## Sr₂H₃Br (space group No. 164)
G₀W₀@r2SCAN results
calculated minimum direct gap minus fundamental gap from G0W0, excluding exciton binding: 0.00 eV

## Ga₇Li₃ (space group No. 166)
r²SCAN results
shear modulus μ: 8 GPa
Young modulus: 22 GPa

## CuCsF₆ (space group No. 166)
HSE results
heat of formation: -1.36 eV atom⁻¹

## BiSrO₃ (space group No. 148)
HSE results
net spin moment: 0.00 μB per atom

## Li3Co5O10 (space group C2/m)
r²SCAN results
remark: the magnetic order is undecided
net spin moment: 0.00 μB per atom

## BiLaRa₂O₆ (space group No. 87)
HSE results
calculated bandgap: 3.72 eV

## Zn₂RbSb₂ (space group No. 139)
r2SCAN+rVV10 results
atomic volume: 28.2 Å^3/atom

## CuLi₂F₄ (space group No. 15)
r²SCAN results
heat of formation: -2.59 eV atom⁻¹